Computed values

[HSE06 hybrid DFT] tetragonal MnSe (manganese selenide) (P4/nmm, tetragonal): calculated band gap = 2.58 eV; vs experiment: MnSe (NaCl type, Fm-3m): band gap = 2.5 eV
[r2SCAN meta-GGA] hexagonal KHgP (P-6m2, hexagonal): calculated band gap = 0.00 eV
[HSE06 hybrid DFT] orthorhombic Tl2S3 (thallium(III) sulfide) (Cmc21, orthorhombic): calculated band gap = 1.27 eV
[HSE06 hybrid DFT] rhombohedral KZn4P3 (R-3m, rhombohedral): calculated band gap = 1.16 eV
[r2SCAN meta-GGA] NaC4N3 (P-1): calculated band gap = 3.98 eV
[DFT (PBE)] rhombohedral lead phosphate (R-3m, rhombohedral): calculated band gap = 3.19 eV
[HSE06 hybrid DFT] tetragonal Mg5SiAs2 (I-4m2, tetragonal): calculated band gap = 1.24 eV
[GW (G0W0 from r²SCAN)] orthorhombic KSrCl3 (Cmcm, orthorhombic): calculated band gap = 8.51 eV
[r2SCAN meta-GGA] La5Al8 (Immm): calculated band gap = 0.00 eV
[r²SCAN+rVV10] monoclinic Cs2CuF4 (P21/c, monoclinic): calculated band gap = 2.45 eV
[HSE06 hybrid DFT] orthorhombic Ti3N3Br2Cl (Pmm2, orthorhombic): calculated band gap = 1.34 eV
[HSE06 hybrid DFT] orthorhombic LaYSc2O6 (Pmc21, orthorhombic): calculated band gap = 6.05 eV